## (101) face of α-cristobalite (SiO2) bearing 4.9 NH2 groups per square nanometer, reaction BuSH → SBu* + H* (by S-H scission, opening one of the surface's Si-O bonds; BuSH = butanethiol), 1.63 nm² surface unit cell
HSE06-D3(BJ)//r2SCAN+rVV10 results
remark: not checked against measurements; the slab has a lower form; the surface is metastable, as it has a lower form
reaction energy (from the separated reactants to the adsorbed products): 1.06 eV

## wurtzite AlN [P63mc], vacancy of N, charge 0, spin 1/2, about Cs symmetry, nucleus: Al with 3 N at 1.89 to 1.93 Å, 3.12 Å from the atom with the most spin, mean of 3 alike
DD-PBE0 on HSE06 geometries results
remark: the isotropic part lacks core polarization
isotropic ²⁷Al hyperfine coupling a: 164 MHz
axial ²⁷Al hyperfine coupling b (A∥ = a + 2b): 13.9 MHz

## bare Mo(110), (dimethylamino)dimethyl(3,3,3-trifluoropropyl)silane adsorbed, 1.12 nm² cell
r2SCAN+rVV10 results
change in the cell's dipole moment on adsorption (positive if its positive end points outward): 0.78 e Å
change in work function on adsorption: -1.28 eV
zero-point correction to the adsorption energy: -0.03 eV
harmonic entropy of adsorption (250 °C, 1 bar): -227 J/(mol K)

## non-crystalline InGaZnO4, O atom (bonded to 1 Ga and 3 Zn; 2.90 Å from the defect) at an O vacancy holding one H (charge -1; as H on metal; the missing O was bonded to 3 In and 1 Zn; nearest metals Zn at 1.7 Å, In at 2.0 Å, In at 2.3 Å, In at 2.3 Å and Zn at 3.0 Å)
DFT-r2SCAN results
remark: not checked against measurements; a learned potential made the glass; it may ionize in a larger cell; metals trap two of the electrons, and in HSE06 such forms are almost never as stable as charge +1; without the cell's charged background, about 0.2 eV higher per unit of positive charge; with the core hole its sign may differ
initial-state O 1s binding-energy shift (relative to its element's mean in the defect-free film): 0.77 eV
initial-state O 1s binding-energy shift (relative to the same atom without the defect): -0.01 eV

## Si-O acid hydrolysis of SiF3-OH by H3O⁺(aq), 3 extra explicit H2O, [etchant] = 1 M, associative pathway
LC-ωPBE-D3(BJ)/SMD//B3LYP-D4 results
remark: this method missed its lab check; probably too high, as the hydronium must stay beside the bond
Gibbs energy of the product complex relative to the separated reactants (25 °C): 33.4 kJ/mol

## non-crystalline In–Ga–Zn oxide with [In]:[Ga]:[Zn] = 5:1:3, O atom (neighbours Ga at 1.82 Å (which has 3 O), Zn at 2.01 Å (5 O), Zn at 2.02 Å (5 O), In at 2.40 Å (6 O); 2.68 Å from the defect) at an O vacancy (charge +1; the missing O was bonded to 2 In, 1 Ga and 1 Zn; nearest metals Ga at 1.8 Å, Zn at 2.0 Å, In at 2.5 Å, In at 3.0 Å and Ga at 3.5 Å)
HSE06 on r2SCAN geometries results
remark: not checked against measurements; a learned potential made the glass; this form is never the stable one in HSE06
isotropic ¹⁷O hyperfine coupling: -20.4 MHz
principal ¹⁷O hyperfine value (smallest in size): -9.3 MHz
principal ¹⁷O hyperfine value (middle in size): -9.5 MHz
principal ¹⁷O hyperfine value (largest in size): -42.3 MHz

## amorphous In-Ga oxide (In:Ga = 1:2), O atom (bonded to 3 Ga at 1.83 to 1.95 Å), defect-free, quenched sample 1
DFT-r2SCAN results
remark: such values missed their lab check; a learned potential made the glass
quadrupole coupling C_Q of ¹⁷O: 4.33 MHz
field-gradient asymmetry η: 0.66

## gas-phase reaction TaF3 → TaF2 + F
CCSD(T)//PBE0-D3(BJ) results
remark: a ground state's spin is unsure
reaction enthalpy at 298 K: 635.4 kJ/mol

## gaseous S2F2, name: disulfur difluoride
ωB97M-V//ωB97X-D3(BJ) results
vertical ionization energy: 10.90 eV
adiabatic ionization energy: 10.24 eV
adiabatic electron affinity: 1.20 eV

## the gas-phase dissociative electron attachment e⁻ + GeMe3 → GeMe2⁻ + CH3
B2GP-PLYP-D3(BJ)//ωB97X-D3(BJ) results
remark: not checked against measurements
thermochemical threshold energy at 0 K: 1.55 eV

## polar orthorhombic (Pca21) HfO2 with Sr on 3.12% of the cation sites and compensating vacancies on 1.56% of the O sites, (111)-oriented film, ε = +3% (biaxial), one Hf31SrO63 special quasirandom structure, monodomain, x1 along the long cell axis, x3 along P referenced to fluorite
DFT-PBEsol results
remark: not checked against measurements
elastic constant C11: 207 GPa
elastic constant C22: 341 GPa
elastic constant C33: 343 GPa
elastic constant C23: 97 GPa
elastic constant C13: 47 GPa
elastic constant C12: 73 GPa

## one H sitting in an O vacancy of amorphous In-Zn oxide having In:Zn = 5:1, average over sites
HISS + transition-state theory with r2SCAN prefactors results
remark: a learned potential made the glass; not checked against measurements; in r2SCAN it would probably ionise first at some sites
log10 of the lowest-barrier hop's rate per second (charge +1, from H on metal to a hydroxyl, at 100 °C): -4.5
log10 of the lowest-barrier hop's rate per second (charge +1, from H on metal to a hydroxyl, at 250 °C): 0.5
log10 of the lowest-barrier hop's rate per second (charge +1, from H on metal to a hydroxyl, at 400 °C): 3.4

## near-interface Si_C defect in SiO2/4H-SiC(11-20), at a depth of 2.0 Å in the 4H-SiC from interface 2, site bound to 4 Si
DFT-HSE06 results
remark: one site in one model; a metastable level; includes a wider rearrangement of the stack; not converged with the cell's size; its depth differs with its charge; this method missed its lab check; includes rebonding
vertical level above valence band of 4H-SiC (charge +2 to +1): 2.47 eV
relaxation energy after the vertical transition (charge +2 to +1): 1.16 eV
vertical level above valence band of 4H-SiC (charge +1 to +2): 0.07 eV
relaxation energy after the vertical transition (charge +1 to +2): 1.24 eV
mass-weighted displacement ΔQ between the charge states (+2/+1): 22.3 amu^½ Å

## the gas-phase dissociation SiH3Cl → SiH2Cl + H
CCSD(T)//ωB97X-D3(BJ) results
remark: not checked against measurements
bond dissociation energy at 0 K: 3.90 eV

## surface reaction cyclo[CH2CH2CH2CH2CH2CH2](ads) → cyclo[CH2CH2CH2CH2CH2CH](ads) + H(ads) on Ru(10-11)
RPBE//rev-vdW-DF2 results
remark: the reactant is unbound in this method, so this means little
activation barrier from the adsorbed reactant: 0.79 eV

## amorphous Al2O3 with 7.2 OH per nm², etch step *Al + *OH + HCl(g) + H2O(g) → *Al-Cl + H2O(g) + H2O(g) (HCl turning OH into H2O, with H2O as the proton's relay), 1.11 nm² cell
ωB97M-V//r2SCAN+rVV10 results
remark: not checked against measurements; one patch of a glass that a learned potential made; other bonds change too; the surface is metastable, as it has a lower form
reaction energy (from the separated reactants to the separated products): -0.45 eV
reaction energy (from the separated reactants to the adsorbed products, before desorption): -1.60 eV
desorption energy of both gaseous products: 1.16 eV